At the DFT (r2SCAN) level, Ga3Al4As7 (gallium aluminum arsenide) [R3m] shows a length of lattice vector a of 4.013 Å, a lattice constant c of 68.76 Å, a mass per unit volume of 4.372 g cm⁻³ and a mean NN distance of 2.455 Å.